[hybrid DFT (HSE06)] ZrNbSb in Pnma: density of states within about 0.4 eV of the Fermi level = 0.379 states/eV per atom
[HSE06+D3(BJ)] ZrSnPt3Se10 in P3m1: density of states within about 0.4 eV of the Fermi level = 0.081 states/eV per atom